Simulation summary

FeS in P63/mmc
functional: DFT-HSE06
lowest Γ-point phonon frequency excluding acoustic modes (imaginary reported as negative): 162.6 cm^-1

Ru3Rh2Pt in P3m1, No. 156
functional: DFT-PBEsol
lowest Γ-point phonon frequency excluding acoustic modes (imaginary reported as negative): 66.70 cm^-1
ρph(300 K) in the ab plane: 9.425 micro-ohm cm
phonon-limited electrical resistivity ρc at 300 K: 19.09 micro-ohm cm
λe-ph: 0.525
mean free path of electrons at 300 K: 4.897 nm

SrAl2O4 in P6322, on the lattice of BaAl2O4
functional: DFT-PBEsol
lowest Γ-point phonon frequency excluding acoustic modes (imaginary reported as negative): -106.0 cm^-1

α-copper indium diselenide
functional: DFT-PBEsol
lowest Γ-point phonon frequency excluding acoustic modes (imaginary reported as negative): 56.34 cm^-1
orientation-averaged phonon thermal conductivity at 300 K: 7.560 W/mK
lattice thermal conductivity perpendicular to the c axis at 300 K: 7.564 W/mK
Tr(κL)/3 at 300 K with zero isotopic mass variance: 7.621 W/mK
expt.: thermal conductivity = 0.09 W/(cm K) (chalcopyrite), thermal conductivity = 3.7 W/(m K) (298 K)

Rb4HCl2Br in P2/m, No. 10
functional: DFT-PBEsol
lowest Γ-point phonon frequency excluding acoustic modes (imaginary reported as negative): 35.91 cm^-1

Mg2SSe in I-42d, No. 122
functional: DFT-PBEsol
lowest Γ-point phonon frequency excluding acoustic modes (imaginary reported as negative): 85.98 cm^-1
orientation-averaged phonon thermal conductivity at 300 K: 10.49 W/mK
lattice thermal conductivity perpendicular to the c axis at 300 K: 10.40 W/mK
lattice thermal conductivity in the c direction at 300 K: 10.65 W/mK
Tr(κL)/3 at 300 K with zero isotopic mass variance: 10.92 W/mK

AsOF in Pna2_1, No. 33, ε = +3% along [001], all other strain components zero
functional: HSE06+D3(BJ)
lowest Γ-point phonon frequency excluding acoustic modes (imaginary reported as negative): 46.89 cm^-1

In4BSb5 in Imm2, No. 44
functional: DFT-PBEsol
lowest Γ-point phonon frequency excluding acoustic modes (imaginary reported as negative): 32.16 cm^-1

CdSb2 in I4_122, No. 98, ε_biax = +1.5% in the (110) plane
functional: MACE-MPA-0 (machine-learned potential)
lowest Γ-point phonon frequency excluding acoustic modes (imaginary reported as negative): 28.68 cm^-1

hafnium titanate in I4_1md, No. 109, uniaxially strained by +2.4% along [001]
functional: PET-OMat-S+D3(BJ) (machine-learned potential)
lowest Γ-point phonon frequency excluding acoustic modes (imaginary reported as negative): 27.23 cm^-1

Ca2In2S5 in P-3m1, No. 164, +1.6% (0001) biaxial strain, out-of-plane dimension fixed
functional: PET-MAD-S 1.6+D3(BJ) (machine-learned potential)
lowest Γ-point phonon frequency excluding acoustic modes (imaginary reported as negative): 31.86 cm^-1

ZnBe4Se2Te3 in I-4m2, No. 119
functional: MACE-MPA-0 (machine-learned potential)
lowest Γ-point phonon frequency excluding acoustic modes (imaginary reported as negative): 50.47 cm^-1

disilicon carbide in I-4m2, No. 119
functional: DFT-PBEsol
lowest Γ-point phonon frequency excluding acoustic modes (imaginary reported as negative): 154.6 cm^-1

Ni2AuCd in P4/mmm, No. 123, ε = +1% along [100], all other strain components zero
functional: DFT-HSE06
lowest Γ-point phonon frequency excluding acoustic modes (imaginary reported as negative): 73.74 cm^-1

Mg6CuAg in I4/mmm, No. 139
functional: DFT-PBEsol
lowest Γ-point phonon frequency excluding acoustic modes (imaginary reported as negative): 53.71 cm^-1

BaTiAs2 in P6_3/mmc, No. 194, +3.6% (0001) biaxial strain, out-of-plane dimension fixed
functional: HISS
lowest Γ-point phonon frequency excluding acoustic modes (imaginary reported as negative): 60.45 cm^-1